Relaxed structures from a DFT study of N on O's site at the perfect basal screw dislocation in ZnO (P63mc)

They can include metastable forms and reference structures, such as a clean host or a free molecule. Learned potentials proposed many of the starting structures, and made any amorphous part.

The defect in the dipole's cell (NO287Zn288, charge +1), relaxed in r2SCAN:
576
Lattice="16.8602 -15.5683 1.6174 16.7856 15.5684 -1.618 0 0 12.941" pbc="T T T"
O 23.579 7.461 -0.707
Zn 10.505 8.05 -0.631
O 12.368 7.458 -0.46
Zn 21.725 8.109 -0.503
O 21.718 10.08 -0.481
Zn 12.368 10.689 -0.461
O 21.777 4.789 -0.419
Zn 12.377 5.482 -0.393
O 17.983 7.465 -0.4
Zn 16.115 8.089 -0.382
O 16.106 10.065 -0.383
Zn 17.974 10.69 -0.385
Zn 21.759 2.825 -0.264
O 16.128 4.87 -0.308
Zn 17.994 5.491 -0.315
O 17.958 12.665 -0.304
Zn 16.089 13.283 -0.291
O 12.345 2.281 -0.187
O 17.992 2.27 -0.15
Zn 16.121 2.899 -0.135
O 16.145 -0.311 0.128
Zn 18.009 0.305 0.125
O 21.707 -0.397 0.23
Zn 12.383 0.319 0.191
O 3.928 2.289 0.206
Zn 30.107 2.903 0.181
O 17.997 -2.909 0.315
Zn 16.123 -2.283 0.299
O 12.381 -2.9 0.378
Zn 21.644 -2.376 0.432
O 10.537 -0.294 0.409
O 26.383 2.38 0.405
Zn 7.714 2.869 0.457
Zn 10.525 -2.259 0.574
Zn 23.594 -0.164 0.561
O 7.714 4.852 0.59
Zn 26.367 5.463 0.594
O 10.519 -5.489 0.668
Zn 23.573 -4.934 0.747
O 23.569 -2.875 0.708
Zn 24.516 8.103 0.913
O 27.37 -5.535 0.982
Zn 6.792 -4.845 0.951
O 6.782 -2.868 1.002
O 24.521 4.792 0.971
Zn 9.555 5.46 1.019
O 9.551 7.445 0.987
Zn 27.343 -2.226 1.078
Zn 24.582 2.817 1.116
O 20.792 7.445 1.101
O 13.302 10.06 1.149
Zn 20.776 10.701 1.138
Zn 4.919 -2.266 1.219
O 27.3 -0.261 1.186
O 13.319 4.867 1.224
Zn 20.812 5.471 1.186
O 15.176 7.467 1.233
Zn 13.308 8.082 1.158
Zn 18.926 8.086 1.216
O 18.915 10.062 1.229
Zn 15.171 10.683 1.237
O 29.187 -2.903 1.25
Zn 6.775 0.357 1.288
O 9.489 2.255 1.253
O 18.944 4.863 1.298
Zn 15.185 5.492 1.308
O 15.151 12.658 1.325
Zn 18.896 13.291 1.316
O 4.93 -0.293 1.433
Zn 29.175 0.318 1.428
O 20.811 2.243 1.357
Zn 13.303 2.899 1.432
O 32.943 -0.313 1.486
Zn 1.166 0.313 1.495
O 15.171 2.279 1.479
Zn 18.937 2.894 1.462
O 15.181 -13.294 1.745
Zn 15.197 0.312 1.741
Zn 18.926 -12.663 1.751
O 13.335 -0.306 1.811
O 18.94 -0.319 1.755
Zn 20.794 0.307 1.833
O 29.182 2.272 1.813
Zn 4.874 2.91 1.828
O 18.937 -10.689 1.919
Zn 15.197 -10.073 1.92
O 15.188 -2.902 1.918
Zn 18.909 -2.29 1.944
O 13.328 -10.697 2.006
Zn 20.802 -10.073 2.009
O 15.188 -8.099 2
Zn 18.922 -7.49 2.011
O 18.916 -5.512 2.011
Zn 15.187 -4.876 2.004
Zn 13.319 -2.277 1.993
Zn 9.545 0.339 2.015
O 6.71 2.259 2.049
Zn 27.356 2.932 2.029
O 20.797 -8.094 2.114
Zn 13.326 -7.465 2.079
O 13.322 -5.493 2.094
Zn 20.777 -4.917 2.13
O 20.773 -2.938 2.078
O 9.566 -2.88 2.195
O 24.625 -0.426 2.167
O 27.326 4.889 2.224
Zn 6.76 5.462 2.219
O 9.574 -8.122 2.254
Zn 24.56 -7.503 2.324
O 24.565 -5.507 2.323
Zn 9.58 -4.854 2.281
Zn 24.59 -2.389 2.367
O 23.581 7.444 2.523
O 7.727 -5.491 2.567
Zn 26.44 -4.913 2.601
Zn 7.736 -2.239 2.627
O 10.516 4.853 2.632
Zn 23.593 5.469 2.586
Zn 10.5 8.061 2.607
O 26.438 -2.936 2.689
O 23.556 2.186 2.718
Zn 21.722 8.088 2.722
O 3.979 -2.893 2.833
O 21.733 4.855 2.82
Zn 12.375 5.484 2.841
O 12.367 7.46 2.775
O 17.984 7.467 2.831
O 21.717 10.066 2.75
Zn 12.369 10.669 2.774
Zn 17.975 10.688 2.847
Zn 30.145 -2.29 2.871
O 7.787 -0.267 2.865
Zn 26.394 0.317 2.869
Zn 10.492 2.889 2.873
O 16.125 4.873 2.924
Zn 17.993 5.494 2.911
Zn 16.115 8.087 2.851
O 16.107 10.064 2.853
O 17.96 12.664 2.931
Zn 16.09 13.279 2.947
O 30.135 -0.318 3.035
O 12.349 2.277 3.047
Zn 21.732 2.888 2.99
O 2.115 -0.306 3.11
Zn 3.979 0.332 3.059
Zn 32.005 0.303 3.109
O 17.985 2.278 3.076
Zn 16.113 2.902 3.096
O 17.991 -13.289 3.368
Zn 16.126 -12.67 3.36
O 16.136 -0.308 3.365
O 21.77 -0.328 3.439
Zn 12.383 0.316 3.425
Zn 17.997 0.315 3.367
O 3.93 2.283 3.443
Zn 30.13 2.907 3.424
O 16.131 -10.698 3.536
Zn 17.998 -10.075 3.538
Zn 16.115 -2.28 3.538
O 21.75 -10.683 3.625
Zn 12.403 -10.056 3.625
O 17.991 -8.1 3.632
Zn 16.123 -7.477 3.617
O 16.12 -5.502 3.624
Zn 17.985 -4.885 3.631
O 12.38 -2.903 3.612
O 17.982 -2.91 3.56
O 10.536 -0.295 3.641
O 26.32 2.227 3.596
O 12.383 -8.087 3.695
Zn 21.746 -7.505 3.736
O 21.746 -5.523 3.73
Zn 12.38 -4.876 3.71
Zn 21.738 -2.301 3.672
Zn 23.602 0.33 3.675
Zn 7.716 2.859 3.695
Zn 10.524 -2.259 3.808
O 7.719 4.839 3.831
Zn 26.369 5.501 3.837
O 23.611 -8.121 3.935
Zn 10.516 -7.475 3.869
O 10.517 -5.497 3.898
O 23.585 -2.942 3.947
Zn 23.603 -4.922 3.956
Zn 24.508 8.106 4.141
O 27.365 -5.527 4.217
Zn 6.787 -4.849 4.183
O 6.781 -2.872 4.236
O 24.535 4.833 4.213
O 9.552 7.438 4.222
Zn 27.367 -2.293 4.323
Zn 24.541 2.865 4.316
Zn 9.558 5.457 4.254
O 20.782 7.472 4.341
Zn 20.785 5.5 4.429
Zn 13.307 8.079 4.395
O 13.305 10.055 4.391
Zn 20.776 10.696 4.368
O 29.22 -2.926 4.493
Zn 4.918 -2.268 4.455
O 27.368 -0.326 4.47
Zn 6.774 0.354 4.526
O 9.492 2.25 4.49
O 13.317 4.87 4.459
O 18.922 4.877 4.537
Zn 15.184 5.492 4.542
O 15.176 7.468 4.468
Zn 18.914 8.095 4.452
O 18.911 10.071 4.466
Zn 15.171 10.682 4.473
O 20.767 2.265 4.602
O 15.155 12.657 4.566
Zn 18.895 13.289 4.553
O 4.929 -0.295 4.671
O 32.948 -0.316 4.727
Zn 1.171 0.311 4.732
Zn 29.216 0.309 4.668
O 15.167 2.282 4.713
Zn 13.299 2.902 4.667
Zn 18.907 2.907 4.701
O 15.197 -13.298 4.983
Zn 18.929 -12.665 4.986
O 13.331 -0.306 5.047
O 18.95 -0.314 4.981
Zn 15.191 0.315 4.979
Zn 20.807 0.323 5.041
O 29.166 2.269 5.032
Zn 4.875 2.906 5.065
O 13.335 -10.695 5.241
O 18.939 -10.691 5.154
Zn 15.202 -10.07 5.155
Zn 20.804 -10.075 5.245
O 15.187 -8.096 5.235
Zn 18.932 -7.481 5.245
O 18.934 -5.503 5.243
Zn 15.184 -4.877 5.239
O 15.183 -2.903 5.155
Zn 13.316 -2.276 5.228
Zn 18.927 -2.287 5.169
Zn 27.319 2.9 5.202
Zn 13.323 -7.468 5.314
O 13.319 -5.496 5.33
Zn 20.799 -4.89 5.344
O 20.792 -2.912 5.287
O 24.618 -0.308 5.303
Zn 9.546 0.336 5.251
O 6.71 2.256 5.289
O 20.799 -8.099 5.354
O 9.567 -2.88 5.428
O 27.326 4.859 5.441
O 9.576 -8.096 5.491
Zn 9.579 -4.856 5.511
Zn 24.564 -2.276 5.53
Zn 6.76 5.459 5.452
Zn 24.559 -7.51 5.556
O 24.567 -5.527 5.555
O 7.725 -5.487 5.799
Zn 26.42 -4.893 5.83
Zn 23.578 5.494 5.816
O 23.574 7.468 5.758
Zn 10.5 8.072 5.833
O 26.397 -2.914 5.928
Zn 7.736 -2.242 5.861
O 23.526 2.226 5.948
O 10.518 4.85 5.87
O 12.364 7.462 6.014
Zn 21.716 8.104 5.961
O 21.716 10.08 5.988
Zn 12.363 10.675 6.005
O 3.978 -2.895 6.068
Zn 30.15 -2.292 6.115
O 7.788 -0.27 6.1
Zn 26.383 0.325 6.086
Zn 10.493 2.887 6.111
O 21.721 4.879 6.055
Zn 12.376 5.486 6.079
O 17.978 7.476 6.07
Zn 16.108 8.092 6.088
O 16.105 10.067 6.092
Zn 17.973 10.694 6.084
Zn 21.701 2.91 6.22
O 16.117 4.875 6.163
Zn 17.981 5.503 6.153
O 17.956 12.669 6.17
Zn 16.086 13.284 6.188
O 30.147 -0.32 6.289
Zn 3.976 0.333 6.298
O 12.351 2.278 6.285
O 17.967 2.278 6.317
Zn 16.101 2.905 6.335
O 2.112 -0.306 6.352
Zn 32.013 0.306 6.35
O 17.998 -13.291 6.605
Zn 16.137 -12.667 6.598
O 16.134 -0.308 6.597
Zn 17.997 0.314 6.591
Zn 30.125 2.908 6.641
O 21.765 -0.309 6.661
Zn 12.384 0.317 6.663
O 3.93 2.285 6.683
O 16.137 -10.696 6.771
Zn 18.003 -10.071 6.772
O 12.38 -2.897 6.849
O 17.988 -2.907 6.784
Zn 16.12 -2.28 6.769
O 26.321 2.243 6.809
O 21.751 -10.689 6.86
Zn 12.398 -10.064 6.856
O 12.38 -8.092 6.93
O 17.993 -8.097 6.862
Zn 16.126 -7.474 6.85
O 16.124 -5.5 6.856
Zn 12.383 -4.869 6.945
Zn 17.99 -4.882 6.857
Zn 21.742 -2.282 6.89
O 10.537 -0.292 6.879
Zn 23.598 0.359 6.854
Zn 7.716 2.866 6.934
Zn 21.751 -7.488 6.963
O 21.756 -5.506 6.956
Zn 10.523 -2.257 7.042
Zn 26.379 5.514 7.048
Zn 10.522 -7.454 7.102
O 10.519 -5.482 7.133
O 7.716 4.847 7.071
O 23.607 -8.126 7.17
Zn 23.613 -4.874 7.151
O 23.602 -2.892 7.151
O 27.358 -5.515 7.445
Zn 6.788 -4.845 7.417
O 24.541 4.873 7.435
O 9.55 7.444 7.449
Zn 24.513 8.117 7.372
O 6.781 -2.868 7.471
Zn 27.348 -2.278 7.549
Zn 24.545 2.907 7.496
Zn 9.557 5.46 7.485
O 20.777 7.486 7.581
Zn 13.307 8.084 7.63
O 13.3 10.061 7.624
Zn 20.775 10.701 7.607
O 29.2 -2.917 7.729
Zn 4.917 -2.269 7.689
O 27.343 -0.31 7.71
O 9.491 2.255 7.729
O 13.318 4.871 7.697
Zn 20.775 5.516 7.667
O 15.174 7.47 7.707
Zn 18.908 8.101 7.69
O 18.909 10.076 7.703
Zn 15.167 10.687 7.709
Zn 6.774 0.356 7.76
O 20.754 2.276 7.841
O 18.917 4.881 7.773
Zn 15.185 5.494 7.785
O 15.139 12.663 7.803
Zn 18.896 13.293 7.789
O 4.931 -0.295 7.906
Zn 29.198 0.312 7.903
Zn 13.301 2.902 7.906
Zn 18.894 2.911 7.935
O 32.936 -0.312 7.978
Zn 1.162 0.312 7.973
O 15.169 2.284 7.959
O 15.195 -13.294 8.212
Zn 18.929 -12.664 8.226
O 18.94 -0.315 8.21
Zn 15.197 0.315 8.216
O 13.335 -0.302 8.285
Zn 20.792 0.33 8.255
O 29.179 2.272 8.256
Zn 4.877 2.919 8.3
O 18.94 -10.69 8.39
Zn 15.204 -10.07 8.387
O 15.186 -2.902 8.388
Zn 18.927 -2.287 8.395
Zn 27.345 2.932 8.389
O 13.337 -10.694 8.47
Zn 20.805 -10.072 8.475
O 15.189 -8.096 8.468
Zn 13.325 -7.467 8.544
Zn 18.93 -7.481 8.477
O 18.931 -5.503 8.475
Zn 15.188 -4.876 8.472
O 20.797 -2.911 8.504
Zn 13.319 -2.272 8.463
O 24.577 -0.262 8.546
Zn 9.547 0.339 8.488
O 6.709 2.26 8.525
O 20.799 -8.095 8.579
O 13.322 -5.494 8.562
Zn 20.792 -4.888 8.558
O 9.581 -8.084 8.719
Zn 9.58 -4.846 8.747
O 9.567 -2.872 8.665
Zn 24.562 -2.23 8.735
O 27.335 4.886 8.657
Zn 6.764 5.485 8.69
Zn 24.561 -7.503 8.773
O 24.563 -5.514 8.763
O 7.727 -5.476 9.034
Zn 23.576 5.521 9.034
O 23.575 7.49 8.991
Zn 26.416 -4.876 9.053
Zn 7.734 -2.239 9.097
O 23.535 2.319 9.138
O 10.514 4.863 9.109
Zn 10.501 8.065 9.057
O 26.376 -2.897 9.167
O 12.362 7.464 9.249
Zn 21.712 8.106 9.203
O 21.714 10.082 9.226
Zn 12.363 10.686 9.235
O 3.978 -2.891 9.304
O 7.788 -0.267 9.335
Zn 26.356 0.371 9.309
Zn 10.492 2.897 9.348
O 21.724 4.901 9.288
Zn 12.376 5.487 9.315
O 17.982 7.472 9.311
Zn 16.113 8.091 9.325
O 16.104 10.068 9.325
Zn 17.972 10.694 9.322
Zn 30.134 -2.284 9.35
Zn 21.698 2.937 9.437
O 16.127 4.874 9.403
Zn 17.994 5.498 9.402
O 17.955 12.669 9.404
Zn 16.086 13.284 9.419
O 30.099 -0.313 9.546
Zn 3.978 0.338 9.53
O 12.347 2.281 9.521
O 2.115 -0.303 9.585
Zn 31.977 0.303 9.595
O 17.985 2.276 9.567
Zn 16.114 2.903 9.577
O 17.989 -13.289 9.841
Zn 16.124 -12.671 9.837
O 16.143 -0.308 9.835
Zn 18.008 0.309 9.831
O 21.747 -0.316 9.87
Zn 12.384 0.319 9.899
O 3.929 2.291 9.914
Zn 30.104 2.898 9.889
O 16.132 -10.698 10.007
Zn 17.998 -10.073 10.006
O 17.99 -2.909 10.013
Zn 16.12 -2.281 10.002
O 26.397 2.287 10.014
O 21.756 -10.672 10.096
Zn 12.413 -10.056 10.088
O 17.991 -8.098 10.094
Zn 16.123 -7.476 10.086
O 16.122 -5.501 10.092
Zn 17.988 -4.885 10.089
O 12.383 -2.895 10.084
Zn 21.723 -2.276 10.111
O 10.537 -0.292 10.116
Zn 23.541 0.472 10.059
O 12.387 -8.085 10.164
Zn 21.741 -7.502 10.193
O 21.734 -5.514 10.181
Zn 12.388 -4.866 10.178
Zn 7.715 2.874 10.167
Zn 10.529 -7.445 10.331
Zn 23.581 -4.923 10.337
Zn 10.525 -2.257 10.281
O 7.716 4.857 10.302
Zn 26.412 5.545 10.272
O 23.615 -8.089 10.409
O 10.522 -5.474 10.367
O 23.598 -2.885 10.366
Zn 24.653 3.002 10.594
Zn 24.512 8.11 10.615
O 27.357 -5.517 10.663
Zn 6.789 -4.847 10.655
O 6.782 -2.869 10.708
O 24.557 4.933 10.658
Zn 9.551 5.483 10.72
O 9.538 7.476 10.684
Zn 27.332 -2.253 10.779
O 20.788 7.465 10.826
Zn 20.776 10.705 10.844
Zn 4.919 -2.265 10.924
O 13.32 4.868 10.93
Zn 20.807 5.495 10.928
O 15.173 7.47 10.941
Zn 13.306 8.089 10.865
Zn 18.92 8.095 10.927
O 13.294 10.067 10.855
O 18.913 10.07 10.937
Zn 15.166 10.684 10.943
O 29.177 -2.905 10.963
O 27.22 -0.295 10.983
Zn 6.775 0.359 10.993
O 9.488 2.256 10.962
O 18.946 4.862 11.015
Zn 15.185 5.495 11.018
O 15.142 12.66 11.033
Zn 18.896 13.294 11.023
O 4.931 -0.292 11.139
O 20.813 2.236 11.08
Zn 13.303 2.9 11.14
O 32.938 -0.312 11.202
Zn 1.162 0.314 11.203
Zn 29.118 0.302 11.157
O 15.171 2.28 11.192
Zn 18.939 2.89 11.176
O 15.179 -13.296 11.451
Zn 18.926 -12.662 11.458
O 13.336 -0.303 11.52
O 18.958 -0.321 11.452
Zn 15.198 0.312 11.45
Zn 20.828 0.278 11.507
O 29.154 2.266 11.508
Zn 4.876 2.919 11.534
O 18.939 -10.687 11.625
Zn 15.197 -10.073 11.624
O 15.19 -2.901 11.624
Zn 18.916 -2.294 11.629
O 13.33 -10.7 11.71
Zn 20.803 -10.069 11.713
O 15.187 -8.098 11.704
Zn 18.922 -7.487 11.713
O 18.921 -5.508 11.712
Zn 15.188 -4.875 11.708
O 20.788 -2.934 11.718
Zn 13.321 -2.274 11.7
Zn 9.545 0.34 11.723
Zn 27.331 2.952 11.672
O 20.797 -8.089 11.817
Zn 13.324 -7.464 11.783
O 13.322 -5.492 11.799
Zn 20.784 -4.914 11.796
O 6.708 2.262 11.755
O 9.567 -2.879 11.902
N 24.301 0.723 11.909
O 27.327 4.901 11.898
Zn 6.761 5.488 11.921
O 9.588 -8.062 11.952
Zn 24.553 -7.451 12.018
O 24.545 -5.416 12.018
Zn 9.582 -4.856 11.987
Zn 24.55 -2.777 11.993
O 7.726 -5.482 12.274
Zn 26.473 -4.943 12.306
Zn 7.736 -2.239 12.331
O 23.762 2.174 12.27
O 10.512 4.865 12.334
Zn 23.609 5.494 12.3
O 26.398 -2.928 12.403
O 3.978 -2.889 12.539
Zn 30.139 -2.284 12.578
O 7.787 -0.267 12.569
Zn 26.263 0.518 12.567
Zn 10.491 2.899 12.577
O 30.114 -0.314 12.748
O 2.115 -0.302 12.816
Zn 3.979 0.336 12.763
Zn 31.986 0.305 12.817
O 17.987 -13.287 13.074
Zn 16.121 -12.671 13.068
O 16.129 -10.698 13.242
Zn 17.995 -10.076 13.242
O 21.755 -10.672 13.33
Zn 12.409 -10.052 13.329
O 17.989 -8.1 13.333
Zn 16.121 -7.476 13.322
O 16.121 -5.501 13.328
Zn 17.987 -4.886 13.331
O 12.386 -8.083 13.402
Zn 21.735 -7.495 13.437
O 21.728 -5.5 13.433
Zn 12.382 -4.873 13.415
O 23.612 -8.085 13.633
Zn 10.52 -7.466 13.589
